Q: What does r²SCAN give for ErMg2 [P63/mmc]?
A: The imaginary part of the interband dielectric function at 3 eV is 9.6 and the imaginary part of the interband dielectric function at 5 eV is 5.0.